{"formula": "MgHg2Zn2Te5", "sg": "R3m, rhombohedral", "case": "R3m atomic arrangement with 21% mixed pairs", "xc": "hybrid DFT (HSE06)", "remark": "doubtful: it includes the strain energy of another functional's geometry", "total energy minus that of the R3m configuration in which 43% of pairs are unlike [meV atom⁻¹]": -0.294}
{"formula": "Al2Ga2BP5", "sg": "R3m", "case": "R3m order with 29% unlike pairs", "xc": "DFT (PBEsol)", "total energy minus that of the R3m configuration in which 43% of pairs are unlike [meV atom⁻¹]": 1.629}